PBEsol gives Sc3Zr (P-6m2) a formation energy of 0.00 eV/atom.
PBEsol predicts that Co2LaSiN (Cmcm) has a formation energy of -0.81 eV/atom.